Calculated properties

Task: estimate the RPBE-D3//r2SCAN+rVV10 result for AlMe3-adsorbed Ge(110) slab with one H atom on each top Ge atom (undissociated, 0.74 molecules/nm²) (remark: not checked against measurements).
Answer: ΔE_ads relative to ½ Al2(CH3)6(g) -0.05 eV

Q: What does RPBE-D3//r2SCAN+rVV10 give for AlCl3 adsorbed on Si(111), with one CH3 on each top Si atom (coverage 0.87 per nm², intact) (remark: not checked against measurements)?
A: The adsorption energy E_ads, with ½ E(Al2Cl6) as the adsorbate reference is 0.07 eV.

Task: estimate the r2SCAN+rVV10 result for AlMe3 adsorbed on bare anatase TiO2(101) (coverage 0.86 per nm², intact) (remark: not checked against measurements).
Answer: ΔE_ads relative to ½ Al2(CH3)6(g) -1.09 eV

Q: What does vdW-DF2 give for AlMe2Cl on the clean (100) surface of nickel (undissociated, 1.04 molecules/nm²) (remark: the same calculation in r2SCAN+rVV10 missed its lab check; at best metastable, as a reacted form is lower in r2SCAN+rVV10)?
A: The adsorption energy with respect to 1/2 (AlMe2Cl)2(g) is -0.13 eV.

Task: estimate the r2SCAN+rVV10 result for AlMe3 adsorbed on bare α-quartz SiO2(0001), closed by siloxane bridges (undissociated, 0.70 molecules/nm²) (remark: not checked against measurements).
Answer: ΔE_ads relative to ½ Al2(CH3)6(g) -0.01 eV

Q: What does HSE06-D3(BJ) on r2SCAN+rVV10 geometries give for a single Xe atom interacting with a perfect free-standing graphene monolayer (remark: r2SCAN+rVV10 missed its lab check on the few such cases measured)?
A: The Ead at the equilibrium physisorption distance (negative means bound) is -0.196 eV.

Q: What does r2SCAN+rVV10 in VASP give for AlCl3 on the TiN(111) surface passivated by 1 ML of oxygen in the next nitrogen lattice sites, a third of it O-H groups and the rest bare O (undissociated, 1.08 molecules/nm²) (remark: not checked against measurements; an idealized termination)?
A: The adsorption energy E_ads, with ½ E(Al2Cl6) as the adsorbate reference is -1.85 eV.

Q: What does r2SCAN+rVV10 on rescaled rev-vdW-DF2 geometries give for surface-bound atomic nitrogen on ruthenium (0001) (1.7 N/nm², most stable site) (remark: the same calculation in rev-vdW-DF2 missed its lab check on pure metals)?
A: The energy of adsorption per nitrogen atom from NH3 gas with 3/2 H2 gas given off (negative for an exothermic process) is -0.33 eV.

Task: estimate the BEEF-vdW on rescaled rev-vdW-DF2 geometries result for surface-bound atomic chlorine on rhodium (100) (1.7 Cl/nm², most stable site) (remark: the same calculation in rev-vdW-DF2 missed its lab check on pure metals).
Answer: adsorption energy (Cl taken from gaseous HCl minus ½ H2, negative if exothermic) -1.25 eV

Q: What does RPBE on rescaled rev-vdW-DF2 geometries give for atomic P on the Ir(111) surface (1.7 P atoms/nm², most stable site) (remark: the same calculation in rev-vdW-DF2 missed its lab check on pure metals)?
A: The energy of adsorption per phosphorus atom from PH3 gas with 3/2 H2 gas given off (negative for an exothermic process) is -1.93 eV.

Q: What does rev-vdW-DF2 give for AlCl3 adsorbed on a bare ZrN(100) slab (undissociated, 0.73 molecules/nm²) (remark: the same calculation in r2SCAN+rVV10 missed its lab check)?
A: The adsorption energy E_ads, with ½ E(Al2Cl6) as the adsorbate reference is -2.60 eV.

Task: estimate the HSE06-D3//r2SCAN+rVV10 result for AlCl3 adsorbed on AlN(0001) with 3/4 ML F (three F per four top Al atoms) (undissociated, 1.00 molecules/nm²) (remark: not checked against measurements; partly dissociated, with a bond stretched by over 18%; the slab has an unscreened polarization field; at best metastable, as a reacted form is lower in r2SCAN+rVV10; a bond of the surface opens).
Answer: adsorption energy E_ads, with ½ E(Al2Cl6) as the adsorbate reference -3.23 eV